{"compound": "CH3NH2* → CH2NH2* + H* on Rh(111)", "method": "RPBE//rev-vdW-DF2", "remark": "not checked against measurements", "reaction energy (each species adsorbed separately) [eV]": 0.13}
{"compound": "underdense amorphous InGaZnO4 of density 5.53 g/cm³", "system": "O atom (of a hydroxyl; neighbours In at 2.13 Å (which has 4 O), In at 2.25 Å (6 O), In at 2.40 Å (6 O); H at 0.978 Å; 0.98 Å from the defect) at an O vacancy holding two H (charge +2; as one H on metal and a hydroxyl; the missing O was bonded to 2 In and 2 Zn; nearest metals In at 1.9 Å, In at 2.1 Å, Zn at 2.4 Å, Zn at 3.1 Å and Ga at 3.6 Å)", "method": "LAK on r2SCAN geometries", "remark": "such values missed their lab check; a learned potential made the glass", "quadrupole coupling C_Q of ¹⁷O [MHz]": -6.11, "field-gradient asymmetry η": 0.35}
{"compound": "CHCCHCHCHC adsorbate on Ir(111)", "method": "RPBE//rev-vdW-DF2", "remark": "the same calculation in rev-vdW-DF2 missed its lab check", "formation energy (against CH4(g) and H2(g)) [eV]": 7.49}
{"compound": "wet-chemical scission of the gallium silicate model compound Ga(OH)2(H2O)–OSi(OH)3 at its Ga–O linkage by HF combined with H3O⁺ in aqueous medium", "system": "3 further explicit waters, etchant at 1 mol/L, its parts already together, a path on which the metal first binds the new group", "method": "ωB97M-V/SMD//B3LYP-D4", "remark": "this method missed its lab check; includes the metal's uptake of water; the metal may hold too few waters; forms with a further bridge, which can be much lower, were left out", "Gibbs energy of the reactant complex relative to the separated reactants (25 °C) [kJ/mol]": -25.2, "Gibbs energy of the first transition state relative to the separated reactants (Ga-F forms and H transfer, 25 °C) [kJ/mol]": -9.6, "Gibbs energy of the first intermediate relative to the separated reactants (with the bond whole and a new group other than water on the metal, 25 °C) [kJ/mol]": -61.0, "Gibbs energy of the second transition state relative to the separated reactants (H transfer, 25 °C) [kJ/mol]": -21.3, "Gibbs energy of the second intermediate relative to the separated reactants (with the bond whole and a new group other than water on the metal, 25 °C) [kJ/mol]": -31.5, "Gibbs energy of the third transition state relative to the separated reactants (Ga-O breaks, 25 °C) [kJ/mol]": -22.4}